Simulation summary

Q: What does rev-vdW-DF2 give for the band of the Si-O stretch of OH bonded to Si and Sn (one mode per cell) at the reacting site after the step Sn-O-H* + HfCl4 → Sn-O-HfCl3* + HCl (earlier: SnCl4 binds at O-H and loses Cl as HCl, then H2O replaces the grafted group's Cl with OH, releasing HCl (three times)) on α-cristobalite SiO2(101) with 4.9 single silanols per nm² (1.6 nm² cell) (remark: the product may have lower forms)?
A: The average bond length for the stretching mode is 1.704 Å.